Crystal & Space group & Case & Method & Remark & Depth of the dopant acceptor level from the nearest band edge [eV] \\
\hline
CuMgAsO$_{4}$ & Cmcm & Li$_\text{Mg}$ center & derived from HSE06, and from the study of a defect (r2SCAN, against HSE06's band edges, with one trapped carrier's self-interaction removed) & - & 0.78 \\
K$_{8}$Zn$_{11}$GeS$_{16}$ & C2 & Li$_\text{Zn}$ center & derived from HSE06, and from the study of a defect (r2SCAN, against HSE06's band edges, with one trapped carrier's self-interaction removed) & - & 1.12 \\
Ca$_{12}$Ga$_{11}$Si$_{12}$AsN$_{36}$ & P1 & B$_\text{Si}$ center & derived from HSE06, and from the study of a defect (r2SCAN, against HSE06's band edges) & - & 1.55 \\
NaZn$_{2}$AlO$_{4}$ & Pmn2$_{1}$ & Li$_\text{Zn}$ center & derived from HSE06, and from the study of a defect (r2SCAN, against HSE06's band edges, with one trapped carrier's self-interaction removed) & - & 1.35 \\
HoSeCl & Pmmn & Ca$_\text{Ho}$ center & derived from HSE06, and from the study of a defect (r2SCAN+rVV10, against HSE06's band edges, with one trapped carrier's self-interaction removed) & 4f levels left out & 0.52 \\
YAl$_{3}$N$_{4}$ & Pmc2$_{1}$ & Be$_\text{Al}$ center & derived from HSE06, and from the study of a defect (r2SCAN, against HSE06's band edges) & - & 1.40 \\
Cs8Zn11GeS16 & P1 & Li on Zn's site & derived from HSE06, and from the study of a defect (r2SCAN, against HSE06's band edges, with one trapped carrier's self-interaction removed) & - & 1.24 \\
SiS2 & I-42d & B on Si's site & derived from HSE06, and from the study of a defect (r2SCAN, against HSE06's band edges, with one trapped carrier's self-interaction removed) & - & 2.24 \\
Bi$_{7}$As$_{9}$O$_{24}$ & P1 & Ge$_\text{As}$ center & derived from HSE06, and from the study of a defect (r2SCAN+rVV10, against HSE06's band edges) & - & 1.80 \\
Sc$_{2}$Ge$_{3}$Br$_{12}$ & Pm & Ga$_\text{Ge}$ center & derived from HSE06, and from the study of a defect (r2SCAN+rVV10, against HSE06's band edges) & - & 1.47 \\
Ba$_{4}$Sr$_{4}$Ca$_{4}$H$_{5}$F$_{19}$ & P$\bar{4}$2m & Na$_\text{Ca}$ center & derived from HSE06, and from the study of a defect (r2SCAN, against HSE06's band edges) & - & 2.02 \\
K$_{2}$S & Amm2 & P$_\text{S}$ center & derived from HSE06, and from the study of a defect (r2SCAN+rVV10, against HSE06's band edges) & - & 1.42 \\
BaGeSi$_{5}$N$_{8}$ & Cc & B$_\text{Si}$ center & derived from HSE06, and from the study of a defect (r2SCAN, against HSE06's band edges) & - & 1.61 \\
Sc$_{2}$Sn$_{3}$Br$_{12}$ & Ia$\bar{3}$d & In$_\text{Sn}$ center & derived from HSE06, and from the study of a defect (r2SCAN+rVV10, against HSE06's band edges) & - & 1.58 \\
ZnSeO$_{3}$ & Pnma & As$_\text{Se}$ center & derived from HSE06, and from the study of a defect (r2SCAN+rVV10, against HSE06's band edges, with one trapped carrier's self-interaction removed) & - & 2.15 \\
Mg3HfSn4I18 & P3 & In on Sn's site & derived from HSE06, and from the study of a defect (r2SCAN+rVV10, against HSE06's band edges, with one trapped carrier's self-interaction removed) & - & 1.22 \\
LiGaGe2N4 & I-4 & Al on Ge's site & derived from HSE06, and from the study of a defect (r2SCAN, against HSE06's band edges, with one trapped carrier's self-interaction removed) & - & 1.13 \\
Sr$_{3}$Y$_{2}$Ge$_{3}$O$_{12}$ & Ia$\bar{3}$d & Ga$_\text{Ge}$ center & derived from HSE06, and from the study of a defect (r2SCAN, against HSE06's band edges, with one trapped carrier's self-interaction removed) & - & 1.60 \\
Mg$_{2}$CdTe$_{3}$ & Cc & Li$_\text{Mg}$ center & derived from HSE06, and from the study of a defect (r2SCAN+rVV10, against HSE06's band edges, with one trapped carrier's self-interaction removed) & - & 0.51 \\
NaGaSi$_{2}$N$_{4}$ & I$\bar{4}$ & B$_\text{Si}$ center & derived from HSE06, and from the study of a defect (r2SCAN, against HSE06's band edges) & - & 1.66 \\
ZnIBr & Pmmn & Li$_\text{Zn}$ center & derived from HSE06, and from the study of a defect (r2SCAN+rVV10, against HSE06's band edges, with one trapped carrier's self-interaction removed) & - & 0.91 \\
Mg$_{2}$HgTe$_{3}$ & Pnnm & Li$_\text{Mg}$ center & derived from HSE06, and from the study of a defect (r2SCAN+rVV10, against HSE06's band edges) & - & 0.41 \\
ZnAlON & R32 & Be on Al's site & derived from HSE06, and from the study of a defect (r2SCAN, against HSE06's band edges, with one trapped carrier's self-interaction removed) & - & 1.19 \\
RbTlCuNbOTe$_{3}$ & P2$_{1}$/c & Sb$_\text{Te}$ center & derived from HSE06, and from the study of a defect (r2SCAN, against HSE06's band edges) & - & 0.81 \\